Task: estimate the GGA-PBEsol result for triclinic ordered In0.5Al0.5As0.5Sb0.25P0.25 (space group P1) (56% unlike-species pairs, P1 ordering) (remark: doubtful: it includes the strain energy of another functional's geometry).
Answer: E_form -0.24 eV/atom